Simulation summary

Compound  Symmetry  Case  Functional  Mean C–W distance (defect C to 2 W neighbours) [Å]
2H-tungsten disulfide  P6_3/mmc  C_S-Mo_W associate, 2H phase, experimental lattice parameters, 0 charge state, Cs symmetry  DFT-HSE06  2.011